1. outward migration of chlorine at the Co/Si-terminated (110) surface of CoSi₂, Cl areal density 1.2 nm⁻², from the energetically preferred site 2.15–4.3 Å below the surface to that in the top 2.15 Å: rev-vdW-DF2 (remark: not checked against measurements; metastable, as a structure with a displaced host atom lies over 1 eV lower; a lower route may have been missed; the saddle leads to a state with a displaced host atom; not the effective barrier, as the route passes a lower minimum that would trap the atom) energy of the saddle point relative to the starting site (without zero-point energy) 0.49 eV